Calculated properties

We ran LAK on r2SCAN geometries on an O atom (bonded to 2 In and 2 Zn; 2.77 Å from the defect) at an O vacancy holding one H (charge -1; as H on metal; the missing O was bonded to 2 In, 1 Ga and 1 Zn; nearest metals Zn at 2.1 Å, Ga at 2.2 Å, In at 2.6 Å, Ga at 3.2 Å and In at 3.2 Å) in reduced-density amorphous InGaZnO4 (ρ = 4.75 g cm⁻³) (remark: such values missed their lab check; a learned potential made the glass; it may ionize in a larger cell; metals trap two of the electrons, and in HSE06 such forms are almost never as stable as charge +1; includes a lasting rearrangement of the glass; the sign means little, as η is near 1) and found that its quadrupole coupling C_Q of ¹⁷O is 3.67 MHz.